Crystal & Space group & Functional & Result \\
\hline
Al2RhSc3 & P4/mmm & DFT (r2SCAN) & plasma frequency ωp 3.87 eV; rms electron group velocity at EF 4.94 ×10⁵ m/s; ρ·λ 17.0 ×10⁻¹⁶ Ω m²; lowest Drude plasma frequency 3.20 eV; max. plasma freq. 4.16 eV; ρλ along the most favorable axis 14.5 ×10⁻¹⁶ Ω m² \\
Hf3Ti2Al & Cmmm & DFT (r2SCAN) & plasma frequency ωp 2.41 eV; rms electron group velocity at EF 2.37 ×10⁵ m/s; ρ·λ 21.6 ×10⁻¹⁶ Ω m²; lowest Drude plasma frequency 1.81 eV; max. plasma freq. 2.83 eV; ρλ along the most favorable axis 15.1 ×10⁻¹⁶ Ω m² \\
SnNi3Sb5 & P2/m & DFT (r2SCAN) & plasma frequency ωp 4.17 eV; rms electron group velocity at EF 6.41 ×10⁵ m/s; ρ·λ 19.6 ×10⁻¹⁶ Ω m²; lowest Drude plasma frequency 3.32 eV; max. plasma freq. 5.42 eV; ρλ along the most favorable axis 12.6 ×10⁻¹⁶ Ω m² \\
RuFeBaAs2 & I-4m2 & DFT (r2SCAN) & plasma frequency ωp 1.76 eV; rms electron group velocity at EF 3.57 ×10⁵ m/s; ρ·λ 59.8 ×10⁻¹⁶ Ω m²; lowest Drude plasma frequency 1.60 eV; max. plasma freq. 1.84 eV; ρλ along the most favorable axis 50.7 ×10⁻¹⁶ Ω m² \\
Sc2Y3S7 & C2/m & DFT (r2SCAN) & plasma frequency ωp 2.02 eV; rms electron group velocity at EF 5.35 ×10⁵ m/s; ρ·λ 65.0 ×10⁻¹⁶ Ω m²; lowest Drude plasma frequency 0.73 eV; max. plasma freq. 3.10 eV; ρλ along the most favorable axis 28.4 ×10⁻¹⁶ Ω m² \\
Al3Co2La3 & C2/m & DFT (r2SCAN) & plasma frequency ωp 2.38 eV; rms electron group velocity at EF 3.16 ×10⁵ m/s; ρ·λ 28.7 ×10⁻¹⁶ Ω m²; lowest Drude plasma frequency 1.86 eV; max. plasma freq. 2.70 eV; ρλ along the most favorable axis 22.3 ×10⁻¹⁶ Ω m² \\
MnTa8 & I4/mmm & DFT (r2SCAN) & plasma frequency ωp 5.46 eV; rms electron group velocity at EF 4.28 ×10⁵ m/s; ρ·λ 7.63 ×10⁻¹⁶ Ω m²; lowest Drude plasma frequency 4.74 eV; max. plasma freq. 6.66 eV; ρλ along the most favorable axis 4.99 ×10⁻¹⁶ Ω m² \\
CuBiCsTe3 & P21/m & r2SCAN+rVV10 & plasma frequency ωp 1.70 eV; rms electron group velocity at EF 2.91 ×10⁵ m/s; ρ·λ 54.0 ×10⁻¹⁶ Ω m²; lowest Drude plasma frequency 0.29 eV; max. plasma freq. 2.30 eV; ρλ along the most favorable axis 32.6 ×10⁻¹⁶ Ω m² \\
Al5Pt3Si & C2/c & DFT (r2SCAN) & plasma frequency ωp 5.72 eV; rms electron group velocity at EF 7.87 ×10⁵ m/s; ρ·λ 12.8 ×10⁻¹⁶ Ω m²; lowest Drude plasma frequency 5.53 eV; max. plasma freq. 5.90 eV; ρλ along the most favorable axis 12.2 ×10⁻¹⁶ Ω m² \\
LiRh2Ga & Fm-3m & DFT (r2SCAN) & plasma frequency ωp 7.56 eV; rms electron group velocity at EF 7.69 ×10⁵ m/s; ρ·λ 6.92 ×10⁻¹⁶ Ω m² \\
Zn2Pd8Ti & Immm & DFT (r2SCAN) & plasma frequency ωp 3.76 eV; rms electron group velocity at EF 4.88 ×10⁵ m/s; ρ·λ 18.4 ×10⁻¹⁶ Ω m²; lowest Drude plasma frequency 3.29 eV; max. plasma freq. 4.28 eV; ρλ along the most favorable axis 14.9 ×10⁻¹⁶ Ω m² \\
RhPt6Ag & P4/mmm & DFT (r2SCAN) & plasma frequency ωp 5.93 eV; rms electron group velocity at EF 4.60 ×10⁵ m/s; ρ·λ 7.38 ×10⁻¹⁶ Ω m²; lowest Drude plasma frequency 5.26 eV; max. plasma freq. 6.24 eV; ρλ along the most favorable axis 6.72 ×10⁻¹⁶ Ω m² \\